Calculations on Mn2Pd3Ag6 [C2/m] with PBEsol yield a calculated VBM–CBM gap of 0.00 eV.
With HISS, we obtain for a (110) slab of YAu₂In (about 7 Å thick, with silver in place of the outermost gold) a calculated VBM–CBM gap of 0.00 eV.
Calculations on monoclinic AuI [C2/m, monoclinic] with HSE06+D3(BJ) yield a calculated VBM–CBM gap of 2.08 eV.
With HSE06, we obtain for the (100) surface of Sc5SbSe4 [Immm] (11.0 Å film) a calculated VBM–CBM gap of 0.00 eV.
Experimentally, bulk CoPS (pyrite-type derivative, tetragonal) has a band gap of 0.4 eV (298 K). With SCAN+rVV10, we obtain for the (010) face of orthorhombic CoPS [Pmn2₁, orthorhombic] (13.1 Å thin film) a calculated VBM–CBM gap of 0.00 eV.
Calculations on a sheet of PdSnSe4 [P2/m] (3 layers) with rVV10 yield a calculated VBM–CBM gap of 0.00 eV.
With HSE06, we obtain for the (100) face of tetragonal Y₄Al₂O [I4/mmm, tetragonal] (6.8 Å thin film) a calculated VBM–CBM gap of 0.00 eV.
Calculations on the (001) face of monoclinic Cu₄Al [P2₁/m, monoclinic] (12.7 Å thin film) with HSE06 yield a calculated VBM–CBM gap of 0.00 eV.